Computed values

formula & symmetry & method & remark & result \\
\hline
rhombohedral Bi$_2$Au$_3$La$_3$AsH$_3$ & R3, rhombohedral & DFT-HSE06 & doubtful & mean electron mass 0.88 electron masses \\
tetragonal Rh$_4$La$_2$Si$_4$ON & P4/mmm, tetragonal & MS1 & doubtful: it includes the strain energy of another functional's geometry & energy of formation -1.29 eV per atom \\